{"compound": "Ca₅ZnPb₃", "space_group": "P6₃/mcm", "system": "(112̄0) surface plane, 9.4 Å film", "method": "LDA", "near-Fermi-level density of states (DOS, window half-width ≈ 0.2 eV) [states/eV per atom]": 0.731}